Computed values

When the bimolecular oxidative-addition reaction between IrCl(CO)3(g) and SiH4(g) producing IrH(SiH3)Cl(CO)3(g) is calculated with ωB97X-D3(BJ), the Hirshfeld charge on the Ir in the product is 0.05 e.
When the bimolecular oxidative-addition reaction between IrCl(CO)2(g) and H2O(g) producing IrH(OH)Cl(CO)2(g) is calculated with ωB97X-D3(BJ), the Hirshfeld charge on the Ir in the product is 0.25 e.
We ran ωB97X-D3(BJ) on the bimolecular oxidative-addition reaction between IrCl3(g) and NH3(g) producing IrH(NH2)Cl3(g) (remark: a ground state's spin is unsure) and found that its Hirshfeld charge on the Ir in the product is 0.38 e.
When the gas-phase oxidative addition Ir(acac)(CO)2 + SiH4 → IrH(SiH3)(acac)(CO)2 (acac: acetylacetonate) is calculated with ωB97X-D3(BJ), the Hirshfeld charge on the Ir in the product is 0.13 e.
We ran ωB97X-D3(BJ) on the gas-phase oxidative addition Ir(MeCp) + CH3OH → IrH(CH3O)(MeCp) and found that its Hirshfeld charge on the Ir in the product is 0.17 e.
We ran ωB97X-D3(BJ) on the gas-phase oxidative addition Ir(C2H4)Cp + HCl → IrH(C2H4)CpCl and found that its Hirshfeld charge on the Ir in the product is 0.20 e.
When the gas-phase oxidative addition Ir(MeCp) + HCl → IrH(MeCp)Cl is calculated with ωB97X-D3(BJ), the Hirshfeld charge on the Ir in the product is 0.13 e.
We ran ωB97X-D3(BJ) on the gas-phase oxidative addition IrCp(CO) + CH4 → IrH(CH3)Cp(CO) and found that its Hirshfeld charge on the Ir in the product is 0.14 e.
We ran ωB97X-D3(BJ) on the gas-phase oxidative addition Ir(C2H4)Cp + CH3CH2I → Ir(C2H4)(C2H5)CpI and found that its Hirshfeld charge on the Ir in the product is 0.22 e.
When the gas-phase oxidative addition of SiH2Cl2 to Ir(acac) to give Ir(SiH2Cl)(acac)Cl (acac: acetylacetonate) is calculated with ωB97X-D3(BJ), the Hirshfeld charge on the Ir in the product is 0.24 e.
We ran ωB97X-D3(BJ) on the gas-phase oxidative addition Ir(C2H4)(acac) + H2O → IrH(C2H4)(acac)(OH) (acac: acetylacetonate) and found that its Hirshfeld charge on the Ir in the product is 0.30 e.
When the gas-phase oxidative addition Ir(C2H4)Cp + CH3OH → IrH(C2H4)(CH3O)Cp is calculated with ωB97X-D3(BJ), the Hirshfeld charge on the Ir in the product is 0.24 e.
We ran ωB97X-D3(BJ) on the gas-phase oxidative addition Ir(EtCp) + CH4 → IrH(EtCp)(CH3) and found that its Hirshfeld charge on the Ir in the product is 0.14 e.
When the bimolecular oxidative-addition reaction between Ir(CH2CHCH2)(CO)2(g) and SiH2Cl2(g) producing IrH(CH2CHCH2)(SiHCl2)(CO)2(g) is calculated with ωB97X-D3(BJ), the Hirshfeld charge on the Ir in the product is 0.05 e.